HSE06+D3(BJ) gives Bi incorporated on the Hf sublattice in HfTe6TiZr (space group P3m1, #156) (sublattice concentration 1/4) a substitution energy of 3.48 eV.
GGA-PBEsol predicts that Sn incorporated on the In sublattice in Hf6In2Pd (space group P-62m, #189) (sublattice concentration 1/6) has a substitution energy of -0.82 eV.
r²SCAN predicts that Cl incorporated on the Se sublattice in chalcopyrite copper indium selenide (space group I-42d, #122) (sublattice concentration 1/16) has a substitution energy of 0.72 eV.
HSE predicts that V substituting for Zn (site 3 of 3) in alpha-Zn3P2 (space group P42/nmc) (1 in 24) (remark: doubtful: it includes the strain energy of another functional's geometry) has a substitution energy of -0.21 eV.
HSE gives S incorporated on the P sublattice in C2Cr4GeP (space group P-6m2, #187) (sublattice concentration 1/4) (remark: doubtful: it includes the strain energy of another functional's geometry) a substitution energy of -0.92 eV.
HSE gives Cu substituting for Ge (site 1 of 2) in IrPd3Ge2Si2 (space group Pm) (1 in 8) (remark: doubtful: it includes the strain energy of another functional's geometry) a substitution energy of 0.89 eV.
HSE predicts that Sr substituting for Ba in Ba2Ti5O9 (space group P4/mmm) (1 in 4) (remark: doubtful: it includes the strain energy of another functional's geometry) has a substitution energy of -0.12 eV.
HSE predicts that Si substituting for Sn (7-fold site) in Ru3Sn7 (space group Im-3m) (1 in 28) (remark: doubtful: the cell isn't fully relaxed) has a substitution energy of 0.06 eV.
HSE predicts that Li substituting for Ga in LaRu2Ga2B (space group P4/mmm) (1 in 8) has a substitution energy of 1.58 eV.
optPBE-vdW gives Ag incorporated on the Zn sublattice (next to 1 W, 5 Zn and 8 Zr) in WZn3Zr4 (space group P4/mmm, #123) (sublattice concentration 1/12) (remark: doubtful: it includes the strain energy of another functional's geometry) a substitution energy of 0.57 eV.
MACE-MPA-0 (machine-learned potential) gives Sn incorporated on the Si sublattice (site 3 of 3) in GaIr3Si4Y2 (space group C222, #21) (sublattice concentration 1/12) a substitution energy of 0.82 eV.
rev-vdW-DF2 gives Sn incorporated on the Ga sublattice in GaRh7 (space group Fm-3m, #225) (sublattice concentration 1/4) (remark: doubtful: it includes the strain energy of another functional's geometry) a substitution energy of 0.98 eV.
GGA-PBEsol gives Co substituting for Hg in β-HgS (space group F-43m) (1 in 16) a substitution energy of 0.32 eV.
PET-OMat-S (machine-learned potential) gives Sn substituting for In (site 1 of 6) in In3AlN4 (space group P3m1) (1 in 18) a substitution energy of 0.09 eV.
HSE gives Sc incorporated on the Y sublattice in Sn9SrY2 (space group P4/mmm, #123) (sublattice concentration 1/4) (remark: doubtful: it includes the strain energy of another functional's geometry) a substitution energy of 0.76 eV.
MACE-MPA-0+D3(BJ) (machine-learned potential) gives S incorporated on the As sublattice in As2Te3 (arsenic(III) telluride) (space group P-1, #2) (sublattice concentration 1/18) (remark: doubtful) a substitution energy of 0.50 eV.
N12 gives Zn incorporated on the Na sublattice (site 2 of 2) in BiBr6KNa2 (space group R3, #146) (sublattice concentration 1/6) a substitution energy of 3.23 eV.
r²SCAN+rVV10 predicts that Ag substituting for Ir in Mg3Y3Ir2Al (space group P31m) (1 in 6) (remark: doubtful: it includes the strain energy of another functional's geometry) has a substitution energy of 0.84 eV.
LDA predicts that Zn substituting for B (site 1 of 2) in InAl3B2As6 (space group P1) (1 in 8) (remark: doubtful: it includes the strain energy of another functional's geometry) has a substitution energy of -1.99 eV.
LDA gives Ga incorporated on the W sublattice in WAs2 (tungsten diarsenide) (space group C2/m, #12) (sublattice concentration 1/12) (remark: doubtful: it includes the strain energy of another functional's geometry) a substitution energy of 1.66 eV.
rev-vdW-DF2 gives Bi incorporated on the Se sublattice (site 1 of 2) in ε-indium(II) selenide (sublattice concentration 1/16) a substitution energy of 1.86 eV.
MS-B86bl gives P incorporated on the N sublattice in B3CaN6Sr4 (space group Im-3m, #229) (sublattice concentration 1/12) (remark: doubtful: it includes the strain energy of another functional's geometry) a substitution energy of 1.29 eV.
MACE-MPA-0 (machine-learned potential) gives Ti substituting for Ga in Ga2Te3 (space group I41md) (1 in 12) a substitution energy of -0.18 eV.
rMS-RPBEl gives Nb substituting for Mo in CsVMo2O8 (space group P-3) (1 in 6) (remark: doubtful: it includes the strain energy of another functional's geometry) a substitution energy of -2.02 eV.
MS0 gives Sn incorporated on the Te sublattice in 1T-hafnium(IV) telluride (space group P-3m1, #164) (sublattice concentration 1/18) (remark: doubtful: it includes the strain energy of another functional's geometry) a substitution energy of 2.32 eV.
vdW-DF2 predicts that Ag incorporated on the Rh sublattice in AuPt9Rh2 (space group P4/mmm, #123) (sublattice concentration 1/4) has a substitution energy of 0.02 eV.
BEEF-vdW predicts that As incorporated on the P sublattice in Ba5P2Sb (space group Fmmm, #69) (sublattice concentration 1/8) (remark: doubtful: it includes the strain energy of another functional's geometry) has a substitution energy of -0.11 eV.
BLYP predicts that Bi incorporated on the Se sublattice (next to 3 In and 1 Mg) in In4MgMnSe8 (space group R3m, #160) (sublattice concentration 1/16) (remark: not the ground state; doubtful: it includes the strain energy of another functional's geometry) has a substitution energy of 2.03 eV.
r²SCAN gives Ti incorporated on the Ni sublattice in NiAl2O4 (nickel aluminum oxide) (space group I41/amd, #141) (sublattice concentration 1/4) (remark: doubtful: it includes the strain energy of another functional's geometry) a substitution energy of -4.45 eV.
GGA-PBEsol predicts that In incorporated on the Si sublattice in wurtz-kesterite Ag2FeS4Si (sublattice concentration 1/4) has a substitution energy of 0.64 eV.
r²SCAN predicts that Zr incorporated on the Hf sublattice in B4HfTa (space group P6/mmm, #191) (sublattice concentration 1/4) has a substitution energy of -0.03 eV.
HSE predicts that Cu incorporated on the Au sublattice (site 1 of 4) in Au4In3Sn3 (space group P3m1, #156) (sublattice concentration 1/12) has a substitution energy of 0.48 eV.